Relaxed structures from a DFT study of the reaction Ir(CH2CHCH2)* → Ir(CH2CHCH)* + H* on Si-terminated IrSi(011) (axes b < a < c) precovered with 15.3 Si per nm²

They can include metastable forms and reference structures, such as a clean host or a free molecule. Learned potentials proposed many of the starting structures, and made any amorphous part.

A slab (Ir48Si72), relaxed in rev-vdW-DF2 with the first 48 atoms held:
120
Lattice="13.176 0 0 -5.5698 11.9409 0 0 0 27.5" pbc="T T F"
Si 6.923 2.416 6
Si -0.296 2.818 6
Si 2.237 5.401 6
Si 8.194 5.803 6
Si -2.449 8.386 6
Si 3.507 8.788 6
Si 6.04 11.371 6
Si -1.179 11.774 6
Ir 0.398 0.6 6.788
Ir 4.62 2.107 6.788
Ir 8.888 3.585 6.788
Ir -0.066 5.092 6.788
Ir 4.201 6.571 6.788
Ir 8.423 8.078 6.788
Ir -0.485 9.556 6.788
Ir 3.737 11.063 6.788
Ir 6.696 0.194 7.05
Ir 10.963 1.672 7.05
Ir 2.009 3.179 7.05
Ir 6.277 4.657 7.05
Ir -2.677 6.164 7.05
Ir 1.59 7.643 7.05
Ir 5.812 9.15 7.05
Ir -3.096 10.628 7.05
Si 2.703 0.961 7.837
Si 8.66 1.364 7.837
Si 11.193 3.947 7.837
Si 3.973 4.349 7.837
Si 6.506 6.932 7.837
Si -0.713 7.334 7.837
Si 1.82 9.917 7.837
Si 7.777 10.319 7.837
Si 12.434 0.724 8.916
Si 5.215 1.126 8.916
Si 7.747 3.709 8.916
Si 0.528 4.111 8.916
Si 3.061 6.694 8.916
Si 9.018 7.096 8.916
Si -1.625 9.68 8.916
Si 4.331 10.082 8.916
Ir 10.131 0.415 9.704
Ir 1.222 1.894 9.704
Ir 5.444 3.401 9.704
Ir 9.712 4.879 9.704
Ir 0.758 6.386 9.704
Ir 5.025 7.864 9.704
Ir -3.929 9.371 9.704
Ir 0.339 10.849 9.704
Ir 6.646 10.453 9.942
Ir 3.312 0.009 10
Ir 7.526 1.504 9.996
Ir -1.363 2.993 9.959
Ir 2.85 4.507 9.959
Ir 7.13 5.974 10.035
Ir -1.851 7.483 10.043
Ir 2.426 8.948 9.964
Si 3.486 2.31 10.697
Si 9.506 2.674 10.677
Si -1.202 5.278 10.705
Si 4.854 5.623 10.705
Si 7.324 8.254 10.728
Si 0.167 8.615 10.692
Si -4.567 11.605 10.741
Si 2.615 11.216 10.764
Si 0.131 1.977 11.825
Si 8.581 4.992 11.847
Si 1.337 5.385 11.786
Si 3.871 7.969 11.789
Si -0.839 10.922 11.828
Si 5.143 11.321 11.792
Si 6.019 2.439 11.858
Si -3.373 8.333 11.887
Ir 10.93 1.651 12.47
Ir 5.835 9.152 12.547
Ir 2.077 3.209 12.641
Ir -3.156 10.644 12.582
Ir 6.701 0.16 12.682
Ir 4.082 1.172 12.707
Ir -0.589 4.132 12.712
Ir 1.582 7.676 12.669
Ir -1.107 8.63 12.732
Ir 8.278 2.698 12.773
Ir 6.227 4.709 12.85
Ir 3.603 5.745 12.765
Ir -2.656 6.13 12.831
Ir 7.86 7.202 12.901
Ir 3.226 10.171 12.908
Ir 7.403 11.732 12.877
Si 9.095 0.518 13.562
Si 4.314 3.455 13.613
Si 10.353 3.769 13.592
Si -0.309 6.403 13.596
Si 5.534 6.979 13.64
Si 0.807 9.897 13.563
Si 1.808 0.984 13.69
Si 8.136 9.528 13.662
Si 11.951 1.374 14.663
Si 2.261 6.485 14.684
Si 4.819 9.356 14.745
Si 7.748 4.061 14.764
Si 9.171 5.999 14.816
Si 2.125 4.082 14.95
Si -2.991 10.531 15.032
Si 6.395 0.303 15.116
Si -0.158 3.523 15.091
Si 2.479 8.797 15.053
Si 4.319 1.362 15.199
Si -1.271 8.956 15.209
Si 6.526 10.967 15.23
Si 8.298 1.778 15.411
Si 5.676 4.979 15.354
Si -1.69 6.592 15.524
Si 7.652 7.61 15.473
Si 10.439 3 15.881
Si 2.214 0.714 16.029
Si 5.415 7.25 16.126
Si 0.71 10.008 16.086
Si 4.075 3.489 16.2
Si 8.294 9.71 16.21
Si -1.339 4.595 16.953
